- 4H-SiC (P63mc), Bi on C's site, 4H polytype, hexagonal (h) C site, charge +1, no free-carrier scattering, 1e20 defects/cm³, averaged over directions: PBEsol (partly with r²SCAN force constants) + T-matrix and Boltzmann transport (remark: the same calculation in r2SCAN missed its lab check on dopants that give free carriers; the defect's scattering is probably a little low; from a small supercell, whose images affect the defect strongly) relative reduction in κph (300 K) 73 %, excess thermal resistivity at room temperature 6.2 m K/kW
- c-BN, boron-site titanium (Ti_B), defect charge +1, concentration 1e20 cm⁻³, carrier-phonon scattering not included: r²SCAN + T-matrix and Boltzmann transport (remark: this method missed its lab check on dopants that give free carriers; the defect's scattering is probably a little low) relative reduction in κph (300 K) 60 %, excess thermal resistivity at room temperature 1.9 m K/kW
- diamond cubic Si (Fd-3m), interstitial N, neutral, 1 unpaired electron, 1e20 defects/cm³: r²SCAN + T-matrix and Boltzmann transport (remark: this method missed its lab check; leaves out scattering by the defect's spin or reorientation) relative reduction in κph (300 K) 39 %, excess thermal resistivity at room temperature 3.9 m K/kW
- w-AlN, aluminum-site nickel (Ni_Al), 1×10^20 uncharged defects per cm³, each with 3 unpaired electrons, mean over directions: r²SCAN + T-matrix and Boltzmann transport (remark: this method missed its lab check; leaves out scattering by the defect's spin or reorientation) relative reduction in κph (300 K) 46 %, excess thermal resistivity at room temperature 2.5 m K/kW